DFT results

HSE06 run on amorphous HfO2 on an amorphous InGaZnO4 substrate, O atom (bonded to 1 H at 0.97 Å and 2 In at 2.11 to 2.14 Å; bonded to the added H; 5.0 Å into the amorphous InGaZnO4 from the interface) at interstitial H (charge +1; 5.8 Å into the amorphous InGaZnO4 from the interface) in a stack (remark: one small model of the interface; includes a wider rearrangement of the stack) finished: q_IAO(O) in the ground state = -0.77 e
HSE06 run on Al2O3 on indium-terminated (001) InP, O atom (bonded to 1 Al at 1.77 Å and 2 In at 2.07 to 2.10 Å; 0.3 Å into the InP from the interface) in a stack (remark: one small model of the interface) finished: q_IAO(O) in the ground state = -0.90 e
HSE06 run on SiO2 on Si(001) under 1.5% biaxial tension, O atom (bonded to 2 Si at 1.62 Å with an angle of 148°; 5.5 Å into the amorphous SiO2 from the interface) in a stack (remark: one small model of the interface) finished: q_IAO(O) in the ground state = -0.92 e
HSE06 run on HfO2 on Si(001) with a nitrided SiO2 interfacial layer, O atom (bonded to 2 Hf at 1.94 to 1.97 Å with an angle of 148°; 1.5 Å into the amorphous HfO2 from the SiO2/HfO2 interface nearest the channel's upper face) in a stack (remark: one small model of the interface) finished: q_IAO(O) in the ground state = -0.73 e
HSE06 run on (001)Si/Si4O5N2 structure, O atom (bonded to 2 Si at 1.62 to 1.65 Å with an angle of 166°; 3.3 Å from the defect's centre; 0.6 Å into the amorphous Si4O5N2 from the interface) at a Si dangling bond (backed by three Si, a centre of the Pb family) with added F (charge 0; 0.9 Å into the Si from the interface) in a stack (remark: one small model of the interface) finished: q_IAO(O) in the ground state = -0.89 e
HSE06 run on 4H-SiC(11-20)/SiO2 interface structure, O atom (bonded to 2 Si at 1.61 Å with an angle of 126°; 5.4 Å into the amorphous SiO2 from the interface) in a stack (remark: one small model of the interface) finished: q_IAO(O) in the ground state = -0.92 e
HSE06 run on Al2O3/In0.5Ga0.5As(110) stack, O atom (bonded to 2 Al at 1.79 to 1.82 Å and 1 Ga at 2.02 Å; 0.6 Å into the amorphous Al2O3 from the interface) in a stack (remark: one small model of the interface; the alloy is an ordered stand-in) finished: q_IAO(O) in the ground state = -0.85 e
HSE06 run on amorphous Al2O3 on an amorphous InGaZn4O7 substrate, O atom (bonded to 3 Al at 1.76 to 1.80 Å; 1.9 Å into the amorphous Al2O3 from the interface) in a stack (remark: one small model of the interface) finished: q_IAO(O) in the ground state = -0.91 e
HSE06 on HSE06+D3(BJ) geometries run on amorphous SiO2 film on a monolayer of MoS2, O atom (bonded to 1 Si at 1.54 Å; 0.0 Å from the defect's centre; 0.7 Å into the amorphous SiO2 from the interface) at an O dangling bond (backed by one Si) (charge -1; 0.7 Å into the amorphous SiO2 from the interface) in a stack (remark: one small model of the interface) finished: q_IAO(O) in the ground state = -1.05 e
HSE06 run on SiO2/relaxed Si0.75Ge0.25(001), O atom (bonded to 2 Si at 1.61 Å with an angle of 164°; 5.8 Å into the amorphous SiO2 from the interface) in a stack (remark: one small model of the interface; the alloy is an ordered stand-in) finished: q_IAO(O) in the ground state = -0.92 e
HSE06 run on o-Hf0.5Zr0.5O2(100) on a-SiO2, O atom (bonded to 2 Zr at 2.06 to 2.23 Å and 2 Hf at 2.26 to 2.35 Å; 2.2 Å from the defect's centre; 2.4 Å into the orthorhombic Hf0.5Zr0.5O2 from the interface) at an O vacancy (charge +1; spin moment 1 μB; 3.0 Å into the orthorhombic Hf0.5Zr0.5O2 from the interface) in a stack (remark: one small model of the interface; the alloy is an ordered stand-in) finished: q_IAO(O) in the ground state = -0.81 e
HSE06 run on m-HfO2(001)/a-SiO2 heterostructure, O atom (bonded to 2 Hf at 2.05 to 2.09 Å and 1 La at 2.25 Å; bonded to the added La; 2.0 Å into the monoclinic HfO2 from the interface) at an O vacancy with 2 La in place of 2 Hf beside it (charge 0; 0.9 Å into the monoclinic HfO2 from the interface) in a stack (remark: one small model of the interface; includes a wider rearrangement of the stack) finished: q_IAO(O) in the ground state = -0.72 e
HSE06 run on o-Hf0.5Zr0.5O2(100) on a-Al2O3, O atom (bonded to 3 Al at 1.75 to 2.01 Å; 2.0 Å into the amorphous Al2O3 from the interface) in a stack (remark: one small model of the interface; the alloy is an ordered stand-in) finished: q_IAO(O) in the ground state = -0.89 e
HSE06 run on amorphous Al2O3 on an amorphous SiO2 substrate, O atom (bonded to 2 Si at 1.62 to 1.63 Å with an angle of 135°; 6.1 Å into the amorphous SiO2 from the interface) in a stack (remark: one small model of the interface) finished: q_IAO(O) in the ground state = -0.92 e
HSE06 run on amorphous ZrO2 on an amorphous Al2O3 substrate, O atom (bonded to 1 H at 0.98 Å and 2 Al at 1.77 to 1.92 Å; bonded to the added H; 2.6 Å into the amorphous Al2O3 from the interface) at interstitial H (charge +1; 1.6 Å into the amorphous Al2O3 from the interface) in a stack (remark: one small model of the interface) finished: q_IAO(O) in the ground state = -0.77 e
HSE06 run on Al2O3/Al0.25Ga0.75N(0001) stack, O atom (bonded to 3 Al at 1.74 to 1.93 Å; 3.1 Å from the defect's centre; 1.2 Å into the amorphous Al2O3 from the interface at the N face (000-1) of Al0.25Ga0.75N) at an O vacancy with added 2 F (charge 0; 1.2 Å into the amorphous Al2O3 from the interface at the N face (000-1) of Al0.25Ga0.75N) in a stack (remark: one small model of the interface; the glass has partly ordered) finished: q_IAO(O) in the ground state = -0.89 e
HSE06 run on m-ZrO2(001)/a-SiO2 heterostructure, O atom (bonded to 2 Si at 1.61 Å with an angle of 155°; 6.7 Å into the amorphous SiO2 from the interface) in a stack (remark: one small model of the interface) finished: q_IAO(O) in the ground state = -0.92 e
HSE06 on HSE06+D3(BJ) geometries run on amorphous HfO2 on monolayer WS2, O atom (bonded to 2 Hf at 1.94 to 1.99 Å with an angle of 110°; 0.0 Å from the defect's centre; 1.2 Å into the amorphous HfO2 from the interface) at an O dangling bond (backed by two Hf) (charge -1; 1.2 Å into the amorphous HfO2 from the interface) in a stack (remark: one small model of the interface) finished: q_IAO(O) in the ground state = -0.76 e
HSE06 run on SiO2 on Si3N4 (model 2), O atom (bonded to 2 Si at 1.62 to 1.64 Å with an angle of 146°; 5.1 Å into the amorphous SiO2 from the interface) in a stack (remark: one small model of the interface) finished: q_IAO(O) in the ground state = -0.91 e
HSE06 run on amorphous Al2O3 on an amorphous InGa3Zn2O8 substrate, O atom (bonded to 1 Al at 1.84 Å and 2 In at 2.09 to 2.17 Å; 1.9 Å into the amorphous InGa3Zn2O8 from the interface) in a stack (remark: one small model of the interface) finished: q_IAO(O) in the ground state = -0.86 e
HSE06 run on GeO2 on Ge(111), O atom (bonded to 1 H at 0.97 Å and 1 Ge at 1.73 Å with an angle of 111°; 5.2 Å into the amorphous GeO2 from the interface) in a stack (remark: one small model of the interface) finished: q_IAO(O) in the ground state = -0.80 e
HSE06 run on amorphous SiO2 on an amorphous InGaZnO4 substrate, O atom (bonded to 1 H at 0.98 Å, 1 Ga at 1.85 Å and 1 In at 2.29 Å; bonded to the added H; 2.0 Å into the amorphous InGaZnO4 from the interface) at an O vacancy with added H (charge +3; 1.2 Å into the amorphous InGaZnO4 from the interface) in a stack (remark: one small model of the interface; includes a wider rearrangement of the stack; atoms move off their sites; the passivant doesn't stay bonded at the defect) finished: q_IAO(O) in the ground state = -0.78 e
HSE06 run on Al2SiO5/GaN(0001) stack, O atom (bonded to 1 Si at 1.66 Å and 1 Al at 1.71 Å with an angle of 145°; 1.2 Å into the amorphous Al2SiO5 from the interface at the N face (000-1) of GaN) in a stack (remark: one small model of the interface) finished: q_IAO(O) in the ground state = -0.92 e
HSE06 on HSE06+D3(BJ) geometries run on amorphous Al2O3 film on SnO(001), O atom (bonded to 3 Al at 1.75 to 1.86 Å; 0.8 Å into the amorphous Al2O3 from the interface) in a stack (remark: one small model of the interface) finished: q_IAO(O) in the ground state = -0.92 e